Computed values

Within GGA-PBEsol, a (011)-oriented Zr3ZnN surface (Cmcm, no. 63) is found to have an E_vac − EF of 3.60 eV.
Within r2SCAN+rVV10, a (010)-oriented Zr3PbC surface (Cmcm, no. 63) is found to have an E_vac − EF of 4.40 eV.
a (10-14)-oriented Nd2InTe surface (R-3m, no. 166) was studied in r²SCAN, where its E_vac − EF equals 3.60 eV.
Within r²SCAN, a (112)-oriented HfZn2Al surface (P4/mmm, no. 123) is found to have an E_vac − EF of 4.12 eV.
a (21-30)-oriented Pd7B3 surface (P6_3mc, no. 186) was studied in r²SCAN, where its E_vac − EF equals 4.77 eV.
Within r2SCAN+D4, a (40-1)-oriented Y6C2N surface (C2/m, no. 12) is found to have an E_vac − EF of 3.17 eV.
a (110)-oriented Ni2N surface (P4/mmm, no. 123) (spin-restricted) was studied in r²SCAN, where its E_vac − EF equals 4.72 eV.
a (110)-oriented Co3Pb5Si surface (C2/m, no. 12) was studied in r²SCAN, where its E_vac − EF equals 3.92 eV.
a (102)-oriented Mg2Au surface (Pnma, no. 62) was studied in r²SCAN, where its E_vac − EF equals 3.54 eV.
Within r²SCAN, the (0001) surface of CrSi15N32 (R-3) is found to have an E_vac − EF of 7.03 eV.
a (130)-oriented Hf3PdC surface (Cmcm, no. 63) was studied in r²SCAN, where its E_vac − EF equals 3.91 eV.
Within r²SCAN, a (110)-oriented Pt3Sn2 surface (Cmcm, no. 63) is found to have an E_vac − EF of 4.51 eV.
a (011)-oriented La5N4F surface (Immm, no. 71) was studied in r²SCAN, where its E_vac − EF equals 1.99 eV.
Within r²SCAN, a (011)-oriented Ta2NbRu3 surface (Pmma, no. 51) is found to have an E_vac − EF of 4.01 eV.
Within r2SCAN+U, a (010)-oriented CuCrTeO6 surface (Pnn2, no. 34) is found to have an E_vac − EF of 6.74 eV.
The (01-12) surface of Pr2NiIr3 (R-3m) (no spin) was studied in r²SCAN, where its E_vac − EF equals 3.38 eV.